Calculated properties

| Crystal | Symmetry | Functional | Result |
|---|---|---|---|
| RbOsO4 | I41/a | DFT-r2SCAN | mean Bader basin volume (Rb) 26.0 Å³; mean Bader basin volume (Os) 13.0 Å³; mean Bader basin volume (O) 18.4 Å³ |
| Na2MoO2F4 | P21/c | DFT-r2SCAN | mean Bader basin volume (Na) 8.2 Å³; mean Bader basin volume (Mo) 8.9 Å³; mean Bader basin volume (O) 18.9 Å³; mean Bader basin volume (F) 15.1 Å³ |
| Ag2Ta3TeS6 | Amm2 | DFT-r2SCAN | mean Bader basin volume (Ag) 21.4 Å³; mean Bader basin volume (Ta) 12.9 Å³; mean Bader basin volume (Te) 30.6 Å³; mean Bader basin volume (S) 20.5 Å³ |
| Cs2Am(AsO4)2 | I41/amd | DFT-r2SCAN | mean Bader basin volume (Cs) 34.6 Å³; mean Bader basin volume (Am) 15.6 Å³; mean Bader basin volume (As) 8.1 Å³; mean Bader basin volume (O) 16.3 Å³ |
| pentlandite Co9S8 | - | DFT-r2SCAN | mean Bader basin volume (Co) 10.3 Å³; mean Bader basin volume (S) 17.1 Å³ |
| RbAuI2 | R-3m | r²SCAN+rVV10 | mean Bader basin volume (Rb) 30.4 Å³; mean Bader basin volume (Au) 37.5 Å³; mean Bader basin volume (I) 53.1 Å³ |
| C10H14ClNO3 | P21 | r²SCAN+rVV10 | mean Bader basin volume (C) 9.4 Å³; mean Bader basin volume (H) 5.2 Å³; mean Bader basin volume (O) 16.8 Å³; mean Bader basin volume (N) 12.3 Å³; mean Bader basin volume (Cl) 32.9 Å³ |
| Hf2Pd3Pt3 | Pmmm | DFT-r2SCAN | mean Bader basin volume (Hf) 11.8 Å³; mean Bader basin volume (Pd) 16.0 Å³; mean Bader basin volume (Pt) 18.6 Å³ |
| C15H16N4O2 | P-1 | r²SCAN+rVV10 | mean Bader basin volume (C) 9.8 Å³; mean Bader basin volume (H) 5.0 Å³; mean Bader basin volume (O) 20.5 Å³; mean Bader basin volume (N) 13.2 Å³ |
| ScCuZn2 | Fm-3m | DFT-r2SCAN | mean Bader basin volume (Sc) 10.8 Å³; mean Bader basin volume (Cu) 15.8 Å³; mean Bader basin volume (Zn) 16.5 Å³ |
| KUGeO5 | C2/c | r²SCAN+U | mean Bader basin volume (K) 19.1 Å³; mean Bader basin volume (U) 15.6 Å³; mean Bader basin volume (Ge) 8.3 Å³; mean Bader basin volume (O) 16.9 Å³ |
| Ba2AuAl | R3m | r²SCAN+rVV10 | mean Bader basin volume (Ba) 49.2 Å³; mean Bader basin volume (Au) 39.3 Å³; mean Bader basin volume (Al) 22.3 Å³ |
| Hf4Ni15Sn | P4/mmm | DFT-r2SCAN | mean Bader basin volume (Hf) 11.9 Å³; mean Bader basin volume (Ni) 12.6 Å³; mean Bader basin volume (Sn) 14.9 Å³ |
| AcGeBO5 | P3121 | DFT-r2SCAN | mean Bader basin volume (Ac) 21.2 Å³; mean Bader basin volume (Ge) 8.0 Å³; mean Bader basin volume (B) 1.2 Å³; mean Bader basin volume (O) 14.5 Å³ |
| Ca2Ni2Ag | Immm | DFT-r2SCAN | mean Bader basin volume (Ca) 14.3 Å³; mean Bader basin volume (Ni) 21.4 Å³; mean Bader basin volume (Ag) 26.3 Å³ |
| La3Ge6N11 | P4bm | DFT-r2SCAN | mean Bader basin volume (La) 19.8 Å³; mean Bader basin volume (Ge) 8.8 Å³; mean Bader basin volume (N) 15.6 Å³ |
| Mn2F7 | C2/c | r²SCAN+U+rVV10 | mean Bader basin volume (Mn) 7.0 Å³; mean Bader basin volume (F) 14.0 Å³ |
| Na2Rh3O6 | C2/m | DFT-r2SCAN | mean Bader basin volume (Na) 8.0 Å³; mean Bader basin volume (Rh) 12.0 Å³; mean Bader basin volume (O) 12.7 Å³ |
| SrCaRu2Ge2 | P4mm | DFT-r2SCAN | mean Bader basin volume (Sr) 21.1 Å³; mean Bader basin volume (Ca) 15.9 Å³; mean Bader basin volume (Ru) 20.0 Å³; mean Bader basin volume (Ge) 27.3 Å³ |
| La2Pd3InGa4 | P-4m2 | DFT-r2SCAN | mean Bader basin volume (La) 22.5 Å³; mean Bader basin volume (Pd) 22.6 Å³; mean Bader basin volume (In) 21.8 Å³; mean Bader basin volume (Ga) 17.4 Å³ |
| La2Mg16Sn | R3m | DFT-r2SCAN | mean Bader basin volume (La) 30.4 Å³; mean Bader basin volume (Mg) 14.7 Å³; mean Bader basin volume (Sn) 48.4 Å³ |
| KPdF3 | Pm-3m | DFT-r2SCAN | mean Bader basin volume (K) 20.0 Å³; mean Bader basin volume (Pd) 14.0 Å³; mean Bader basin volume (F) 14.5 Å³ |
| TiPd4Zn5 | P4/mmm | DFT-r2SCAN | mean Bader basin volume (Ti) 12.3 Å³; mean Bader basin volume (Pd) 16.8 Å³; mean Bader basin volume (Zn) 12.6 Å³ |
| Th11Ru12C18 | I-43m | DFT-r2SCAN | mean Bader basin volume (Th) 20.3 Å³; mean Bader basin volume (Ru) 16.4 Å³; mean Bader basin volume (C) 11.6 Å³ |